Simulation summary

MACE-MPA-0 (machine-learned potential) run on InNi₂Sn₅Sr₂ (Amm2) finished: formation energy = -0.4 eV per atom
r2SCAN run on BaO₆W₂ (C2/m) finished: formation energy = -2.6 eV per atom
r²SCAN+D3(BJ) run on LiMgSc₄ (P1̄) finished: formation energy = 0.0 eV per atom
PBEsol run on Fe3PdC (Pm-3m) finished: formation energy = 0.0 eV per atom
SCAN run on CdS₄Te₂Zn₅ (P3m1) (remark: doubtful: it includes the strain energy of another functional's geometry) finished: formation energy = -0.7 eV per atom
r2SCAN run on AlMn₅ (P4/mmm) (remark: doubtful) finished: formation energy = 0.0 eV per atom
rVV10 run on ordered InI₀.₅Br₀.₅ (P1̄) finished: formation energy = -0.7 eV per atom
PBEsol run on BaHfLa₂O₆ (R3) finished: formation energy = -3.3 eV per atom